DFT results

| Formula | Space group | Method | Elastic modulus C$_{44}$ [GPa] | Polycrystalline Poisson's ratio ν (Hill average) | Aggregate compressional wave velocity V$_P$ [km/s] | v$_t$ (polycrystal) [km/s] | Debye temperature (elastic) [K] |
|---|---|---|---|---|---|---|---|
| Ti4IrZn | P4/mmm | PET-OMat-S (machine-learned potential) | 107.0 | 0.289 | 5.308 | 2.890 | 381.4 |